Crystal & Symmetry & System & Functional & Remark & Result \\
\hline
AuNa3O2 & No. 136 & Mn_{Au}, 1 in 8 & HSE & - & calculated largest gap near EF 1.719 eV; calculated occupied-unoccupied gap 1.719 eV; M_tot per cell 4 μB; maximum site-projected spin moment 3.561 μB \\
PtLi2F6 & No. 136 & neutral H_{i}, 36-atom cell & r2SCAN+rVV10 & - & M_tot per cell 1 μB; maximum site-projected spin moment 0.311 μB \\
Ti3Hf2Ge4 & No. 14 & - & HISS & - & calculated energy band gap 0.00 eV \\
Co2La3Si2N3 & No. 139 & - & optPBE-vdW & doubtful: it includes the strain energy of another functional's geometry & E_form -1.21 eV/atom \\
TiTa2O6 (001) & No. 136 & 13.3 Å film & r²SCAN & - & nearest-neighbor distance averaged over all atoms 1.951 Å; slab thickness between the outermost nuclei 12.08 Å; min. internuclear distance 1.881 Å \\
ZrS & No. 129 & Hf_{Zr}, 1 in 16 & optB86b-vdW & doubtful: it includes the strain energy of another functional's geometry & substitution energy 0.44 eV \\
Al5Rh4Nb & No. 123 & Ta_{Nb}, 1 in 4 & r²SCAN & - & substitution energy 0.21 eV \\
LiNbO3-type TiMgO3 (11-20) & No. 161 & 5.1 Å film & vdW-DF3-opt1 & - & ionization potential 6.87 eV \\
BaSO4 & No. 62 & Cs_{Ba}, 1 in 8 & r²SCAN & - & length of lattice vector a 9.006 Å; b 5.502 Å; c 7.242 Å; average of the 10 shortest interatomic distances from the doping site 3.068 Å; atomic volume change ΔΩ/Ω0 2.965 % \\
Ru3Ir & P63/mmc & (0001) surface, 8.6 Å film & r2SCAN+rVV10 & - & surface energy per unit area 3.23 J m-2 \\
CoTa5 (100) & No. 12 & 4.8 Å film & MACE-MPA-0 (machine-learned potential) & - & surface energy per unit area 2.67 J m-2 \\
CuPd6Pt & No. 123 & Ag_{Cu}, 1 in 4 & r²SCAN & - & length of lattice vector a 3.888 Å; c 7.793 Å; average of the 12 shortest interatomic distances from the doping site 2.772 Å; atomic volume change ΔΩ/Ω0 1.127 % \\
Sn4Si3Ge5 & Cm & Ga substituting for Sn (site 2 of 4), 12.5% Ga & r²SCAN & - & length of lattice vector a 21.57 Å; b 4.109 Å; c 6.858 Å; average of the 4 shortest interatomic distances from the doping site 2.525 Å; atomic volume change ΔΩ/Ω0 -2.110 % \\
Fe2CoGe & F-43m & Mn substituting for Co, 1 in 8 & SevenNet-0 (machine-learned potential) & - & substitution energy 0.03 eV \\
Ni3PdLaB & No. 191 & neutral Vac_{La} (6-fold site), 36-atom cell & HSE12 & - & DOS near EF (about ±0.4 eV) 0.215 states/eV per atom \\
TaFeMn2O6 & No. 146 & neutral Vac_{Mn} (site 2 of 2), 40-atom cell & r²SCAN & - & M_tot per cell 23 μB; maximum site-projected spin moment 4.278 μB \\
GaTi3CN & No. 164 & neutral Vac_{Ti} (next to 3 N), 48-atom cell & MS0 & - & DOS near EF (about ±0.4 eV) 0.343 states/eV per atom \\
Sc2Ni6B & Fm-3m & Al substituting for B, 1 in 4 & PET-OMat-S (machine-learned potential) & - & substitution energy 1.27 eV \\
PdRb2O2 & No. 36 & - & evGW@r2SCAN & - & calculated largest gap near EF 3.802 eV; calculated occupied-unoccupied gap 3.802 eV \\
PdTiP & - & (001)-oriented slab, about 11 Å thick (on the ordered crystal's own axes) & SOGGA & - & DOS near EF (about ±0.2 eV) 0.920 states/eV per atom \\
Al4In3As4Sb3 & No. 8 & Ge_{Al} (site 4 of 4), 1 in 12 & PET-OMat-S+D3(BJ) (machine-learned potential) & - & substitution energy 0.72 eV \\
CsHO (100) & No. 62 & 8.8 Å film & HSE & - & calculated smallest direct gap 3.979 eV \\
ScCaSe2 (10-10) & No. 166 & 4.5 Å film & LDA & doubtful: it includes the strain energy of another functional's geometry & surface energy per unit area 1.01 J m-2 \\
NiSrTeO6 (11-20) & No. 149 & 10.0 Å film & HSE & doubtful: the cells may be in different spin or electronic states, so their differences needn't come from the stated change & electron affinity χ 5.33 eV \\
Al5Ni3PtRu & No. 99 & - & r²SCAN & - & DOS near EF (about ±0.2 eV) 0.404 states/eV per atom \\
CdBr2 & - & Zn_{Cd} in a sheet, 1 in 12 & HSE & - & calculated largest gap near EF 4.544 eV; calculated occupied-unoccupied gap 4.544 eV \\
RhSb3S8 & R-3m & - & rev-vdW-DF2 & - & calculated energy band gap 0.00 eV \\
Ba4PbTe5 & I4/mmm & - & PET-MAD-S 1.6 (machine-learned potential) & - & average volume per atom 41.9 Å3/atom \\
In3RuBa & No. 166 & Ir_{Ru}, 1 in 7 & GGA-PBEsol & - & DOS near EF (about ±0.4 eV) 0.530 states/eV per atom \\
Cu2BeI4 & No. 121 & - & SevenNet-0 (machine-learned potential) & - & C44 15.07 GPa; Poisson's ratio from the Hill-averaged bulk and shear moduli 0.290; speed of sound (longitudinal, polycrystalline) 2.591 km/s; polycrystalline shear wave velocity 1.409 km/s; Debye temperature from elastic wave velocities 150.3 K \\
NbTaHf & No. 107 & - & GGA-PBEsol & - & C13 115.9 GPa; C33 221.2 GPa; C44 38.57 GPa; Poisson's ratio from the Hill-averaged bulk and shear moduli 0.354; speed of sound (longitudinal, polycrystalline) 4.022 km/s; polycrystalline shear wave velocity 1.912 km/s \\
AlGaRu4Sc2 & No. 123 & neutral Vac_{Sc} (site 2 of 2), 32-atom cell, from the pure elements & PET-OMat-S (machine-learned potential) & - & defect formation energy 2.00 eV \\